First-principles data

C15 TaCr2, Mg substitutional on Ta, 1/8 substitution by HSE -> substitution energy 1.33 eV
Hf3TaS7Se in P3m1, Cl substitutional on S (site 4 of 7), 1/28 substitution by BEEF-vdW (remark: doubtful: it includes the strain energy of another functional's geometry) -> substitution energy -0.72 eV
PtIn2 in Fm-3m, Al substitutional on Pt, 1/8 substitution by TM (remark: doubtful: it includes the strain energy of another functional's geometry) -> substitution energy 1.76 eV
L10 VIr in P4/mmm, Pb substituting for Ir, 1 in 16 by PET-OMat-S (machine-learned potential) -> substitution energy 2.31 eV
Na3TeH in P6_3/mmc, Se substitutional on Te, 1/6 substitution by GGA-PBEsol -> substitution energy -0.15 eV
MgHg2ZnS4 in R3m, Au substitutional on Zn, 1/4 substitution by HSE (remark: doubtful: it includes the strain energy of another functional's geometry) -> substitution energy 2.97 eV
Pt2Ag in I4/mmm, Au substituting for Pt, 1 in 18 by optPBE-vdW -> substitution energy -0.03 eV
β-PbO2 in P42/mnm, Al substituting for Pb, 1 in 8 by MS-PBEl -> substitution energy -3.23 eV
In3AlN3As in Pm, Te substituting for As, 1 in 4 by GGA-PBEsol -> substitution energy 0.55 eV
cubic AlN in F-43m, Ag substitutional on Al, 1/27 substitution by GGA-PBEsol -> substitution energy 7.40 eV
ordered Ti5Ge1.5Si1.5 in P-62m, Ni substitutional on Si, 1/6 substitution by GGA-PBEsol -> substitution energy 1.82 eV
Ca4IrO6 in R-3c, Ge substitutional on O, 1/24 substitution by DFT-LDA (remark: doubtful: it includes the strain energy of another functional's geometry) -> substitution energy 6.23 eV
wurtzite MgSe in P63mc, Ag substituting for Mg, 1 in 24 by GGA-PBEsol -> substitution energy 3.46 eV
MgInAlO4 in Cm, Cd substitutional on Al (4-fold site), 1/4 substitution by SevenNet-l3i5 (machine-learned potential) -> substitution energy 4.78 eV
tetragonal Fe2B in I4/mcm, C substitutional on B, 1/8 substitution by r²SCAN -> substitution energy 1.78 eV
TiMn2Al in Fm-3m, In substituting for Al, 1 in 8 by r²SCAN (remark: doubtful) -> substitution energy 0.75 eV